DFT-PBEsol run on otavite (CdCO3) (R-3c), +1.5% biaxial strain in the (10-10) plane finished: average electron effective mass = 0.58 m0
DFT-PBEsol run on 10H-ZnS (P63mc) finished: average electron effective mass = 0.17 m0; vs experiment: ZnS (hexagonal (C6v)): electron mass = 0.28 m_e (single crystal)
DFT-r2SCAN run on AlB3N4 (Imm2), 4.5 GPa (remark: doubtful) finished: average electron effective mass = 0.82 m0
DFT-PBEsol run on MgHgSe2 (Pm), (001)-plane biaxial strain: +1% finished: average electron effective mass = 0.07 m0
DFT-PBEsol run on SnGeO4 (Pnc2) finished: average electron effective mass = 0.18 m0
DFT-r2SCAN run on BaTiO3 (I4/m), (001)-plane biaxial strain: +1% finished: average electron effective mass = 3.41 m0; vs experiment: unstrained BaTiO3 (P4mm): electron mass = 6.5 m_e
DFT-r2SCAN run on Mo2SeTe3 (P-6m2) finished: average electron effective mass = 0.67 m0
SCAN run on InGaAl2N4 (Pm) finished: average electron effective mass = 0.21 m0